First-principles data

GaB₂N₂P [I-4m2, No. 119], in the AlB₂N₂P lattice by GGA-PBEsol -> calculated electronic band gap 0.66 eV
Mg₅SSe₄ [Immm, No. 71], under uniaxial strain of +2.4% in the [010] direction by r²SCAN -> maximum first-shell bond length around selenium 2.773 angstrom, average transverse strain -0.521 %
Al₃NP₂ [P-4m2, No. 115], +3% [001] uniaxial strain, lateral dimensions fixed by r²SCAN -> calculated smallest direct gap 0.635 eV
Co₄P₄SeS₃ [R3, No. 146] by r²SCAN -> ρ 5.479 g/cm3, average nearest-neighbor distance ⟨dNN⟩ 2.199 angstrom, unit-cell parameter a 7.724 angstrom, unit cell dimension c 9.412 angstrom, mean interatomic distance between sulfur and its 4 nearest neighbouring atoms 2.260 angstrom, mean interatomic distance between selenium and its 4 nearest neighbouring atoms 2.311 angstrom
intermetallic HfTiPd₄Al₂ [P-6m2, No. 187] by HSE -> calculated electronic band gap 0.00 eV
Mg₂GeO₄ [Imma, No. 74] by r2SCAN+D3(BJ) -> calculated smallest direct gap 3.860 eV [observed: Mg2GeO4 (spinel, Fd-3m): optical gap = 5.1 eV (film, spectroscopic ellipsometry)]
intermetallic V₂Ir₃In [P4/mmm, No. 123] by mBEEF -> volume 14.3 Å³/atom
magnesium tin oxide MgSnO₂ [I4mm, No. 107] by GGA-PBEsol -> calculated electronic band gap 1.82 eV
calcium tin lead sulfide CaSn₃PbS₅ [Imm2, No. 44] by r²SCAN (remark: doubtful: the cell and its end members may not have kept one structure) -> mixing energy relative to CaPb₄S₅ and CaSn₄S₅ in the Immm structure -0.548 meV/atom
intermetallic MgLa₃Y₂ [P4/mmm, No. 123] by SevenNet-l3i5 (machine-learned potential) -> lowest Γ-point phonon frequency excluding acoustic modes (imaginary reported as negative) 33.40 cm-1
intermetallic HfScIn [P4/nmm, No. 129] by HSE -> volume 23.8 Å³/atom
Zn2SnO4 [I-42m] by GAM (remark: doubtful: it includes the strain energy of another functional's geometry) -> E_form -1.24 eV atom⁻¹
Sc2Te3 [C2/c] by LDA -> electronic DOS in a window of about ±0.2 eV centered on the Fermi energy 0.103 states/eV per atom
lithium barium zinc fluoride LiBaZnF₆ [P312, No. 149] by PET-MAD-S 1.6 (machine-learned potential) -> volume 14.6 Å³/atom
AgAlSnS4 [I-4] by SevenNet-l3i5 (machine-learned potential) -> E_form -0.59 eV atom⁻¹
Ge4S2SeTe [I-4m2], at 1.5 GPa by r2SCAN+rVV10 -> calculated electronic band gap 0.00 eV